DFT results

formula  system  functional  remark  result
a free-standing (010) film of 6 cation layers cut from monoclinic (P21/c) HfO2  with 1 × (O replaced by NH) on each face per 26 Å² cell  HSE06 on r²SCAN+rVV10 geometries  not checked against measurements; sensitive to the arrangement of H; the k-mesh can miss a band edge  ionisation energy (mean of both faces) 7.07 eV; electron affinity (mean of both faces) 2.36 eV; calculated band gap (counting any surface states) 4.72 eV
free-standing ZrO2 slab (parent phase: polar orthorhombic Pca21, orientation: (001), cation layers: 6)  P ∥ c, F⁻(ads) on the P+ face and H⁺(ads) on the P− face, 1 of each per 27 Å² cell  HSE06 on r²SCAN+rVV10 geometries  not checked against measurements; sensitive to the arrangement of H; the k-mesh can miss a band edge  ionisation energy (polarization's positive face) 6.99 eV; ionisation energy (polarization's negative face) 7.18 eV; electron affinity (polarization's positive face) 2.28 eV; electron affinity (polarization's negative face) 2.47 eV; calculated band gap (counting any surface states) 4.71 eV
t-Hf0.5Zr0.5O2 (101) slab in vacuum (P42/nmc, 5 cation layers)  indexed with a = 3.6 Å, b = 3.6 Å, c = 5.2 Å, alternating Hf/Zr layers, coverage of 3 H2O per 45 Å² surface cell on each side  one-shot HSE06 on r²SCAN+rVV10 orbitals and geometries  not checked against measurements; it may have no barrier to the lower form; sensitive to the arrangement of H; only metastable; the k-mesh can miss a band edge  ionisation energy (face with the higher vacuum level) 7.27 eV; ionisation energy (face with the lower vacuum level) 6.97 eV; electron affinity (face with the higher vacuum level) 1.04 eV; electron affinity (face with the lower vacuum level) 0.75 eV; calculated band gap (counting any surface states) 6.23 eV
a free-standing (01-12) film of 8 cation layers cut from α (corundum, R-3c) Al2O3  indexed on a 4.8 × 4.8 × 13.0 Å cell, with 2 HF taken up on each face per 24 Å² cell  r²SCAN+rVV10  not checked against measurements; sensitive to the arrangement of H; the k-mesh can miss a band edge  ionisation energy (mean of both faces) 9.75 eV; electron affinity (mean of both faces) 2.59 eV; calculated band gap (counting any surface states) 7.16 eV
t-HfO2 (101) slab in vacuum (P42/nmc, 6 cation layers)  indices referred to a 3.6 × 3.6 × 5.2 Å cell, clean surfaces, 2 Gd substituting for Hf and 1 O vacancy per 45 Å² surface cell, dopants in the second cation layer from the surface  one-shot HSE06 on r²SCAN+rVV10 orbitals and geometries  not checked against measurements; the doped film is only metastable; the k-mesh can miss a band edge; 4f levels left out  ionisation energy (face near the dopants) 6.68 eV; ionisation energy (far face) 7.90 eV; electron affinity (face near the dopants) 1.62 eV; electron affinity (far face) 2.84 eV; calculated band gap (counting any surface states) 5.06 eV
free-standing (100)-cut slab of Pbca TiO2 (brookite) containing 6 layers of metal atoms  Miller indices referred to a 9.2 × 5.4 × 5.1 Å cell, clean surface  r²SCAN+rVV10  the same calculation in HSE06 missed its lab check; the k-mesh can miss a band edge  ionisation energy (from the bulk band edge, mean of both faces) 8.01 eV
a free-standing (110) film of 9 cation layers cut from rock salt (Fm-3m) MgO  bare  r²SCAN+rVV10  the same calculation in HSE06 missed its lab check; the k-mesh can miss a band edge  ionisation energy (from the bulk band edge, mean of both faces) 5.80 eV
m-HfO2 (-111) slab in vacuum (P21/c, 6 cation layers)  1 Hf of the second cation layer replaced by Ca, with 1 O vacancy, per 44 Å² cell, no adsorbates  r²SCAN+rVV10  not checked against measurements; the k-mesh can miss a band edge  ionisation energy (face near the dopants) 6.43 eV; ionisation energy (far face) 6.84 eV; electron affinity (face near the dopants) 2.38 eV; electron affinity (far face) 2.79 eV; calculated band gap (counting any surface states) 4.05 eV
free-standing HfO2 slab (parent phase: polar orthorhombic Pca21, orientation: (001), cation layers: 6)  titanium substituted for hafnium in the surface cation layer on the negative polar side, 1 per 52 Å² (1×2) cell, each cell with 2 OH⁻ added on the positive side and 2 H⁺ on the negative, polar axis along c  one-shot HSE06 on r²SCAN+rVV10 orbitals and geometries  not checked against measurements; sensitive to the arrangement of H; the k-mesh can miss a band edge  ionisation energy (polarization's positive face) 7.64 eV; ionisation energy (polarization's negative face) 6.58 eV; electron affinity (polarization's positive face) 2.36 eV; electron affinity (polarization's negative face) 1.30 eV; calculated band gap (counting any surface states) 5.28 eV